First-principles data

MoTa5 (P4/mmm)
functional: r2SCAN+rVV10
shear modulus G: 66 GPa
Young's modulus of elasticity: 181 GPa

Ir2HfCa (P4/mmm)
functional: DFT (PBEsol)
shear modulus G: 65 GPa
Young's modulus of elasticity: 168 GPa

Zr4CuP (P4/mcc), compare: mixture
functional: RPBE
electronic band gap from the Hammer–Hansen–Nørskov (RPBE) functional: 0.00 eV

TaTi4N4 (I4/m), element: O
functional: DFT (r2SCAN)
average binding energy of interstitial O: 3.65 eV
relative volume change on filling with oxygen: 2.5 %